{"formula": "K₂LaNb₆Cl₁₈", "sg": "R-3, no. 148", "xc": "r2SCAN meta-GGA", "total magnetic moment per atom [μ_B/atom]": 0.0}
{"formula": "Zr₃Co₄Ga₂", "sg": "C2/m, no. 12", "xc": "r2SCAN meta-GGA", "total magnetic moment per atom [μ_B/atom]": 0.0}
{"formula": "Y8Ni2S", "sg": "C2/m", "xc": "r2SCAN meta-GGA", "total magnetic moment per atom [μ_B/atom]": 0.0}
{"formula": "Ba8InGa2", "sg": "C2/m", "xc": "r2SCAN meta-GGA", "total magnetic moment per atom [μ_B/atom]": 0.1}
{"formula": "CeAc3N4", "sg": "Pmn21", "xc": "r2SCAN meta-GGA", "total magnetic moment per atom [μ_B/atom]": 0.0}
{"formula": "Ba₂Cr₅S₁₀", "sg": "P-1, no. 2", "xc": "r2SCAN meta-GGA", "total magnetic moment per atom [μ_B/atom]": 0.0}
{"formula": "AgCu3Mn4O12", "sg": "Im-3", "xc": "r2SCAN+U", "total magnetic moment per atom [μ_B/atom]": 0.1}
{"formula": "KAgF₃", "sg": "Pnma, no. 62", "xc": "r2SCAN meta-GGA", "total magnetic moment per atom [μ_B/atom]": 0.0}